HfZrO4 [Pc], Ga on Hf's site next to a vacancy of O, polar orthorhombic phase, Hf and Zr in alternate (001) planes, charge 0, spin 1/2, on the O site with 2 Hf and 1 Zr at a mean 2.11 Å, about C1 symmetry by r²SCAN on HSE06 geometries (remark: this charge is never the stable one) → net spin on all the Ga atoms 0.42 electrons, net spin on all the Hf atoms 0.07 electrons, net spin on all the O atoms 0.41 electrons, net spin on all the Zr atoms 0.10 electrons
gallium nitride, complex formed by Mn substituting for Ga and the N self-interstitial (Mn_Ga–N_i), q = +1, S = 2, approx. Cs point group by hybrid DFT (HSE06) (remark: a state with opposed spins is lower; not HSE06's ground state) → net spin on all the Ga atoms 0.13 electrons, net spin on all the Mn atoms 3.18 electrons, net spin on all the N atoms 0.69 electrons